GaGeF7 (Pnna) / r2SCAN+rVV10 / magnetic moment: 0.00 μB/atom
Sr7Ru8O24 (P4/mmm), double counting: following, bands: pbesol, kelvin: 600 / PBEsol+DMFT at 600 K, paramagnetic / paramagnet's gap by DMFT: 0.0 eV / paramagnet's largest lasting local moment along one axis by DMFT: 1.33 μB / largest instantaneous local moment along one axis by DMFT: 1.96 μB